{"formula": "LaZn3P3", "sg": "No. 194", "xc": "DFT-r2SCAN", "calculated direct band gap [eV]": 1.35}
{"formula": "Sr4Zr4O11", "sg": "No. 1", "xc": "DFT-r2SCAN", "calculated direct band gap [eV]": 0.70}